First-principles data

molybdenum (space group Im$\bar{3}$m, cubic), $\mathrm{Ar_{i}}$ migration, Ar partial pressure 1 bar, ideal dilute solution model, compounds not considered by PBEsol + harmonic transition-state theory on rescaled r2SCAN geometries and vibrations (remark: not checked against measurements) -> log10 of the permeability in atoms/(m s) (100 °C) -152.4, log10 of the permeability in atoms/(m s) (400 °C) -77.8, log10 of the permeability in atoms/(m s) (800 °C) -43.1
free-standing (111) slab of polar orthorhombic (Pca21) Hf$_{0.5}$Zr$_{0.5}$O$_{2}$ with 8 cation layers, polar axis: c, ordering: alternate Hf and Zr planes, adsorbate loading per face: 4 H$_{2}$O per 45 Å² by r2SCAN+rVV10 (remark: not checked against measurements; some molecules are loosely bound and turn easily; sensitive to the arrangement of H) -> vacuum level at the polarization's positive face minus that at its negative face -4.34 eV, change in ionisation energy from the bare film (from the bulk band edge, mean of both faces) -0.60 eV
beta-silicon carbide, point defect $\mathrm{Fe_{Si}}$ by DD-RSH-CAM (remark: this method missed its lab check on levels) -> emission width at 300 K (electron capture at charge 0) 0.37 eV
an extra Ru atom in amorphous AlN, charge +3, mean over cells' lowest sites by r2SCAN meta-GGA (remark: a learned potential made the glass; charge or spin leaves the guest in some cells) -> Bader charge of Ru 0.60 e, net spin moment 1 μB
bare WC(0001), ending in W, tetrakis(dimethylamido)hafnium adsorbed, supercell area of 0.88 nm² by optB88-vdW//r2SCAN+rVV10 (remark: not checked against measurements) -> molecular adsorption energy (negative if bound) -3.60 eV
V_Se–V_Se (adjacent, opposite faces) in free-standing 1T-HfSe$_{2}$ monolayer by HSE06 hybrid DFT (remark: depends on the cell's size; not checked against measurements) -> formation energy when neutral (from solid Se) 7.49 eV, formation energy when neutral (Hf-rich) 2.84 eV, formation energy when neutral (Se-rich) 7.49 eV
β-brass (CuZn) (space group Pm$\bar{3}$m, cubic), after r2SCAN structural relaxation by HSE06 hybrid DFT -> mean Fermi velocity 16.6 ×10⁵ m/s
low-density a-InGaZnO$_{4}$ model with ρ = 5.24 g·cm⁻³, O atom (bonded to 1 In, 1 Ga and 1 Zn at 1.83 to 2.13 Å), defect-free, melt-quenched sample 3 by HSE06 on r2SCAN geometries (remark: such values missed their lab check; a learned potential made the glass) -> quadrupole coupling C_Q of ¹⁷O 4.92 MHz
clean AlN(10$\bar{1}$0), C atom (bonded to H, 2 C and Mg; one of 4 alike) of intact adsorbed MgCp2, coverage 1.08 × 10¹⁴ cm⁻² by r2SCAN+rVV10 (remark: partly dissociated, with a bond stretched by over 18%) -> bond length C-H 1.08 Å, shortest bond length C-C 1.40 Å, longest bond length C-C 1.43 Å, bond length C-Mg 2.38 Å, height above the adsorbate-free surface's top heavy atom 2.9 Å
amorphous InGaZnO_x (In/Ga/Zn molar ratio 2/1/2), In atom (bonded to 5 O; 2.99 Å from the defect) at interstitial H (charge -1; as H on metal; nearest metals Ga at 1.7 Å, In at 1.9 Å, In at 3.0 Å, Ga at 3.0 Å and In at 3.2 Å) by HSE06 on r2SCAN geometries (remark: such values missed their lab check, which had only other elements; a learned potential made the glass; usually not the lowest form at this charge) -> quadrupole coupling C_Q of ¹¹⁵In 174 MHz
Ru(0001) with 1 ML of H in fcc sites, reacted Ta(NMe2)5 (turned into C10H31N5Ta (with H from the slab, with no bond to the surface)), coverage 0.99 × 10¹⁴ cm⁻² by r2SCAN on r2SCAN+rVV10 geometries (remark: other products may be lower) -> work function with the adsorbate 2.06 eV
a-HfO$_{2}$ with an OH site density of 6.7 sites/nm², reaction PH2(tBu) → PH(tBu)* + H* (PH2(tBu) = (tert-butyl)phosphine), supercell area of 1.19 nm² by optB88-vdW//r2SCAN+rVV10 (remark: r2SCAN+rVV10 missed its lab check on barriers; from a constrained structure, not a true saddle; one patch of a glass that a learned potential made) -> activation barrier (from the adsorbed state) 2.06 eV, transition-state energy (relative to the separated reactants) 0.97 eV
one Al adatom on freestanding perfect 1H-WSe$_{2}$ monolayer with the in-plane lattice expanded by 2% biaxially by RPBE on r2SCAN+rVV10 geometries (remark: not checked against measurements; the saddle is unconfirmed) -> barrier to pass through the sheet from where it lands 1.77 eV
extra sodium atom in organosilicate glass (SiCOH) in which every Si bears one methyl group, E$_{F}$ at midgap by r2SCAN meta-GGA (remark: not checked against measurements; the glass is a bond-switching model) -> most stable charge state 1 e
In-Ga-O in the amorphous phase (In:Ga at. ratio 1:5), In atom (bonded to 5 O; 3.87 Å from the defect) at an O vacancy (charge 0; the missing O was bonded to 4 Ga; nearest metals Ga at 1.3 Å, Ga at 1.6 Å, Ga at 2.3 Å, Ga at 2.3 Å and Ga at 3.4 Å) by LAK on r2SCAN geometries (remark: such values missed their lab check, which had only other elements; a learned potential made the glass) -> quadrupole coupling C_Q of ¹¹⁵In 422 MHz
H interstitial near Si$_{3}$N$_{4}$ on both polar faces of Al$_{0.25}$Ga$_{0.75}$N, 5.0 Å into the amorphous Si3N4 from interface 1, the metal face, (0001), of Al0.25Ga0.75N against Si3N4, bonded to 1 N at charge +1, bonded to 1 Si at charge -1 by HISS (remark: one site in one model; its depth differs with its charge; the same calculation in HSE06 missed its lab check) -> effective correlation energy U (charge 0) -3.52 eV
w-BeO:Mg with Mg at 4.17% of cation sites, zero external stress, random alloy modelled by one Be$_{46}$Mg$_{2}$O$_{48}$ SQS, no domain walls by r2SCAN+rVV10 (remark: not checked against measurements) -> elastic constant C11 437 GPa, elastic constant C12 129 GPa, elastic constant C13 98 GPa, elastic constant C33 463 GPa, elastic constant C44 139 GPa
the gas-phase dissociation GaH2(AsH3)⁺ → GaH(AsH3) + H⁺ by ωB97M-V//ωB97X-D3(BJ) (remark: not checked against measurements) -> dissociation energy at 0 K 9.29 eV
rutile-structured TiO$_{2}$ with Ti-site Ge substitution (1 in 8 f.u.), (001) film biaxially strained by 0%, C2/m structure, indexed on the parent rutile cell with a ≤ b, single domain, clamped at constant strain, 0 K by DFT (PBEsol) (remark: the same calculation in r2SCAN+rVV10 missed its lab check; undoped rutile TiO2 comes out much too soft) -> lowest principal static permittivity 97.9, middle principal static permittivity 184, highest principal static permittivity 202
dissociative (e,2e) reaction of gas-phase Si(O)HBr leading to neutral SiHBr and the O⁺ ion by r2SCAN-D4//ωB97X-D3(BJ) (remark: not checked against measurements) -> thermochemical threshold energy at 0 K 19.86 eV
O in place of one Si atom in the top plane of the Si-terminated C49-TiSi2(021) surface, axes a < c < b, O relaxes off the site by RPBE on rescaled rev-vdW-DF2 geometries (remark: the same calculation in rev-vdW-DF2 missed its lab check on pure metals; the real surface would probably be partly covered by its own adatoms) -> substitution energy (O taken from gaseous H2O minus H2, Si returned to solid Si) -0.85 eV, segregation energy (from the like site 5.4 Å deep, negative if this site is favored) -2.75 eV
nickel disilicide(221) surface (space group Fm$\bar{3}$m, cubic), outer planes as cut: Ni/Si2/Ni/Si2 at depths of 0.0/0.5/0.9/1.4 Å by rev-vdW-DF2 (remark: not checked against measurements; in this method the crystal is unstable against its neighbouring phases) -> surface energy (at mid-range chemical potentials) 1.49 J/m², surface energy (Si-poor limit) 1.49 J/m², surface energy (Si-rich limit) 1.48 J/m²
Ir(EtCp)(cod) adsorbed on Ir(111) precovered with 1.2 (EtCp) per nm², 1.61 nm² cell, cod: 1,5-cyclooctadiene by r2SCAN+rVV10//rev-vdW-DF2 (remark: the same calculation in rev-vdW-DF2 missed its lab check on clean surfaces; it binds differently on the clean surface) -> change in adsorption energy from the clean surface (positive if weaker) 0.03 eV
carbon (space group Fd$\bar{3}$m, cubic), point defect $\mathrm{N_{C}}$, charge-neutral, 1 unpaired spin by r2SCAN meta-GGA -> distance from N to C (the 3 nearest C) 1.47 Å, stretching force constant between N and C (the 3 nearest C) 14.8 eV/Å², distance from N to C (the 4th nearest C) 2.04 Å, stretching force constant between N and C (the 4th nearest C) 6.5 eV/Å²
cleavage of the Si–O bond by HF in water for the Si(OSiH$_{3}$)$_{3}$-OH cluster model of SiO$_{2}$, with 3 extra explicit water molecules and 1 M etchant, via an associative route by ωB97M-V/C-PCM//B3LYP-D4 (remark: this method missed its lab check) -> Gibbs energy of the reactant complex relative to the separated reactants (25 °C) 25.9 kJ/mol, Gibbs energy of the first transition state relative to the separated reactants (Si-F forms and 2 H transfers, 25 °C) 67.4 kJ/mol, Gibbs energy of the first intermediate relative to the separated reactants (adduct, 25 °C) 59.6 kJ/mol, Gibbs energy of the second transition state relative to the separated reactants (2 H transfers, 25 °C) 65.1 kJ/mol, Gibbs energy of the second intermediate relative to the separated reactants (adduct, 25 °C) 28.9 kJ/mol, Gibbs energy of the third transition state relative to the separated reactants (Si-O breaks, 25 °C) 39.7 kJ/mol
dissociative electron capture by gaseous LaI$_{2}$(OH) to give LaI(OH) + I⁻ by B2GP-PLYP-D3(BJ)//ωB97X-D3(BJ) (remark: not checked against measurements) -> thermochemical threshold energy at 0 K 1.04 eV
the gas-phase reaction WCl4(NH2)2 → WCl3(NH2)2 + Cl by ωB97M(2)//PBE0-D3(BJ) -> bond dissociation enthalpy at 298 K 210.9 kJ/mol
the gas-phase ion-pair formation e⁻ + BF(NH3) → B(NH3)⁺ + F⁻ + e⁻ by r2SCAN-D4//ωB97X-D3(BJ) (remark: not checked against measurements) -> thermochemical threshold energy at 0 K 9.96 eV
clean Si(001)-(2×1) surface with rebonded SB step edges, reaction SiHCl3(g) → SiCl3* + H* (dissociative adsorption) at two neighbouring rebonded atoms at a step's foot (bare Si and bare Si), surface supercell of 4.73 nm² by transition-state theory on HSE06-D3(BJ)//r2SCAN+rVV10 (remark: r2SCAN+rVV10 missed its lab check on barriers; a structure isn't fully relaxed; the steps were kept buckled, though a level form with spins is lower in some methods) -> log10 of the rate of crossing the barrier in s⁻¹ (from the gas at 1 Torr, per free site, 600 °C) 4.3, log10 of the rate of crossing the barrier in s⁻¹ (from the gas at 1 Torr, per free site, 800 °C) 3.8, log10 of the rate of crossing the barrier in s⁻¹ (from the gas at 1 Torr, per free site, 1000 °C) 3.6, log10 of the rate constant of crossing the barrier in s⁻¹ (from the adsorbed state, 400 °C) 11.4, log10 of the rate constant of crossing the barrier in s⁻¹ (from the adsorbed state, 600 °C) 11.5, log10 of the rate constant of crossing the barrier in s⁻¹ (from the adsorbed state, 800 °C) 11.6
gas-phase dissociative electron attachment e⁻ + 4-FC6H4NH2 → C6H5FN (SMILES [NH]c1ccc(F)cc1) + H⁻, parent molecule: 4-fluoroaniline by CCSD(T)//ωB97X-D3(BJ) (remark: not checked against measurements) -> thermochemical threshold energy at 0 K 3.12 eV
SiO$_{2}$ (amorphous, 4.1 surface OH per nm²), N atom (in C4H12N2Zr; bonded to 2 C and Zr; one of 2 alike) of the adsorbed product of the step O-H* + O-Zr(NMe2)3* → (O)2Zr(NMe2)2* + HNMe2 (earlier: Zr(NMe2)4 binds at O-H and loses NMe2 as HNMe2), coverage 0.69 × 10¹⁴ cm⁻² by r2SCAN+rVV10 (remark: one small patch, and a learned potential made the glass; the surface is metastable, as it has a lower form; the product may have lower forms) -> shortest bond length N-C 1.44 Å, longest bond length N-C 1.45 Å, bond length N-Zr 2.01 Å, height above the adsorbate-free surface's top heavy atom 2.0 Å
LaIrIn$_{2}$ (space group Cmcm, orthorhombic), r2SCAN cell and atomic positions, with b > c > a by PBEsol + Boltzmann transport with a constant mean free path (remark: the same calculation in r2SCAN missed its lab check; the mean Hall coefficient's sign depends on the scattering that is assumed) -> ordinary weak-field Hall coefficient at 295 K (negative if electron-like) (field along a) -5.33 ×10⁻¹⁰ m³/C, ordinary weak-field Hall coefficient at 295 K (negative if electron-like) (field along b) 1.03 ×10⁻¹⁰ m³/C, ordinary weak-field Hall coefficient at 295 K (negative if electron-like) (field along c) -2.10 ×10⁻¹⁰ m³/C, ordinary weak-field Hall coefficient at 295 K (negative if electron-like) (averaged over directions) -2.13 ×10⁻¹⁰ m³/C